First-principles data

formula & system & method & mass density [g/cc] & effective polar-mode frequency [cm-1] \\
\hline
Be-substituted polar orthorhombic ZrO$_2$ with Be on 3.12% of cation sites and 1.56% of the O sites vacant to compensate it & (111) film, equibiaxial strain 0%, one SQS realization, cell contents Zr$_{31}$BeO$_{63}$ & r2SCAN+rVV10 & 5.887 & 301 \\